r²SCAN gives BaAlBO4 in Cm an avg. Bader vol. (Ba) of 24.6 Å^3, an avg. Bader vol. (Al) of 3.5 Å^3, an avg. Bader vol. (B) of 1.1 Å^3 and an avg. Bader vol. (O) of 15.9 Å^3.
r²SCAN gives Y2Co2Zn3 in C2/m a bulk modulus B0 of 89 GPa.
r²SCAN gives SnTiV2 in P4_2/mmc, no. 131 a mean Bader effective charge QB of Ti of 0.83 e, a mean Bader effective charge QB of V of 0.31 e and a mean Bader effective charge QB of Sn of -1.44 e.
r²SCAN predicts that Au3NbPd12 in P4/mmm, no. 123 has a mean Bader effective charge QB of Nb of 1.58 e, a mean Bader effective charge QB of Pd of -0.09 e and a mean Bader effective charge QB of Au of -0.18 e.
r²SCAN gives GeP3Sc8Te4 in R-3m, no. 166 a P 3p electron count per atom (filled states) of 4.1, a phosphorus 3p band centre (filled states only, Fermi level at zero) of -3.46 eV, a Te 5s electron count per atom (filled states) of 1.7, a tellurium 5s band centre (filled states only, Fermi level at zero) of -12.24 eV, a Te 5p electron count per atom (filled states) of 4.7 and a tellurium 5p band centre (filled states only, Fermi level at zero) of -3.85 eV.
r²SCAN gives CoMn3Mo2 in R-3m, no. 166 a net magnetization of 0.39 μ_B/atom.
r²SCAN gives Al2AuBa in R-3m, no. 166 an interband ε2 at 0.5 eV of 30, an interband ε2 at 0.75 eV of 26, an interband ε2 at 1 eV of 16, an interband ε2 at 1.25 eV of 13, an interband ε2 at 1.5 eV of 11 and an interband ε2 at 2 eV of 7.6.
r²SCAN+rVV10 gives C20H28MgNa2O26 in C2/m, no. 12 an atomic volume of 9.2 Å³/atom.
r²SCAN+U predicts that O12PaPu6 in R-3, no. 148 has an enthalpy of formation of -3.67 eV atom⁻¹.
r²SCAN+rVV10 gives AsP2Sb in Cm, no. 8 a mh* (DOS) of 0.52 m0, a Nv at 300 K of 9.5e+18 cm^-3 and an energy separation ΔE to the next valence band of 1.42 eV.
r²SCAN gives LiN2U in I4_1/amd, no. 141 an n-type DOS effective mass of 11 m0, a conduction band effective density of states Nc at 300 K of 8.7e+20 cm^-3, a CB1–CB2 separation within the CBM spin channel of 0.00 eV, a hole mass of 1.6 m0, a mh* (DOS) of 3.8 m0 and a Nv at 300 K of 1.9e+20 cm^-3.
r²SCAN gives PbYCuSe2S in Cmcm an enthalpy of formation of -1.23 eV atom⁻¹.
r²SCAN predicts that KO8RhSe2 in R-3, no. 148 has a nearest-neighbour bond length d(Se–O) of 1.62 Å, a nearest-neighbour bond length d(Rh–O) of 2.02 Å and a nearest-neighbour bond length d(K–O) of 2.93 Å.
r²SCAN+SOC predicts that AlFe2Mn in F-43m, no. 216 has a Mn orbital moment for magnetization along the a axis of 0.009 μB and an Al orbital moment for magnetization along the a axis of 0.004 μB.
r²SCAN gives LaIrSi in P213 an interband ε2 at 0.5 eV of 28, an interband ε2 at 0.75 eV of 27, an interband ε2 at 1 eV of 26, an interband ε2 at 1.25 eV of 28, an interband ε2 at 1.5 eV of 29 and an interband ε2 at 2 eV of 19.
r²SCAN gives Al5La in P6/mmm, no. 191 an enthalpy of formation of -0.29 eV atom⁻¹.